Simulation summary

- TeSe2 (space group R-3m), sheet, 3 layers: HISS VBM depth below vacuum 5.94 eV
- CsKC2 (space group Pnma), (010) surface, 11.7 Å film: PBEsol VBM depth below vacuum 3.35 eV
- YNaSSe (space group #160), (11-20) surface, film 6.0 angstroms in thickness: vdW-DF3-opt2 VBM depth below vacuum 4.76 eV
- wolframite-type MgMoO4 (space group P2/c), (010) surface, 17.1 Å film: mBEEF VBM depth below vacuum 7.35 eV